Crystal & Symmetry & Method & Remark & Magnetic moment [μ_B/atom] \\
\hline
Mg2Ti3Se8 & P213 & r²SCAN & - & 0.00 \\
V$_4$RbO$_{10}$ & No. 11 & r²SCAN & the magnetic order is undecided & 0.07 \\
lanthanum tantalate & No. 61 & r2SCANh & - & 0.00 \\
InTeCl & P213 & r2SCAN+rVV10 & - & 0.00 \\
Ti2TaC2Sb2 & R-3m & r²SCAN & - & 0.00 \\
Mg$_{12}$O$_{13}$ & No. 67 & r²SCAN & - & 0.00 \\
TaZrO$_4$ & No. 14 & r²SCAN & the magnetic order is undecided & 0.08 \\
Ag3HfF7 & Cm & r2SCAN+rVV10 & - & 0.00 \\
ordered In$_{0.2}$Al$_{0.8}$Sb & No. 44 & r2SCAN+rVV10 & - & 0.00 \\
Ba2CaCrO6 & Fm-3m & r2SCANh & - & 0.00 \\
NaLa2SbO6 & P21/c & r2SCAN+U & - & 0.00 \\
Mg3V2O8 & P4332 & r2SCAN+U & - & 0.00 \\